{"compound": "Ag-for-Mo substitution in amorphous Mo2C", "system": "average over sites", "method": "PBEsol on r2SCAN geometries", "remark": "not checked against measurements; a learned potential made the glass; only 2 sites gave a value; sites were chosen for an easy hop of the host's atom", "activation barrier for a jump into an adjacent vacant Mo site [eV]": 0.15, "activation energy of the vacancy hop relative to that of Mo itself (difference in barriers minus vacancy binding) [eV]": -0.94}